[LAK] Lu3AlTe6 (lutetium aluminum telluride) (space group R-3) (remark: doubtful: it includes the strain energy of another functional's geometry): formation energy = -1.1 eV/atom
[OFR2] C (space group I4/mmm): calculated electronic band gap = 0.0 eV; vs measured: C (diamond, Fd-3m): band gap = 5.5 eV (298 K)